| crystal | symmetry | system | functional | remark | result |
|---|---|---|---|---|---|
| LuNiGa5 | P4/mmm | - | r²SCAN | without LO-TO splitting | top optical phonon 243 cm-1 |
| TaNb5C3S6 | Cm | - | HSE06+D3(BJ) | - | theoretical band gap 0.00 eV |
| Pd5NiGe4 | Pm | +0.75% [100] uniaxial strain | HSE | - | volume 15.4 Å³/atom |
| Ru2PtAl3 | Cmmm | - | r²SCAN | doubtful: the average over energy may be far from the value at the Fermi level itself, and can even change the other way | density of states within about 0.2 eV of the Fermi level 0.227 states/eV per atom |
| Ho2Mn5C4 | Fmmm | - | GGA-PBE | - | energy of formation -0.22 eV/atom |
| C26H12Se8 | P-1 | lattice fixed to that of C26H12S8 | optB88-vdW | - | theoretical smallest direct gap 1.173 eV |
| Zr2Ni4ZnAl | P-3m1 | - | SevenNet-0 (machine-learned potential) | - | lowest optical phonon at the zone centre (negative if imaginary) 83.78 cm⁻¹ |
| CsRbPb2Br6 | P4/mmm | shear strain of +2.4% between the [110] and [001] directions | MACE-MPA-0+D3(BJ) (machine-learned potential) | - | energy relative to the unstrained cell 0.276 meV/atom; shear stress 0.090 GPa |
| zirconium monosulfide | F-43m | - | HSE | - | energy of formation -1.02 eV/atom |
| TaPt4SSe9 | P3m1 | - | rev-vdW-DF2 | - | density of states within about 0.4 eV of the Fermi level 0.342 states/eV per atom |
| ZrPtAl | P-62m | -2% [1-100] uniaxial strain | HSE | - | theoretical band gap 0.00 eV |
| Cd5MgS3Te3 | Cm | - | MACE-MPA-0 (machine-learned potential) | without LO-TO splitting | top optical phonon 297 cm-1 |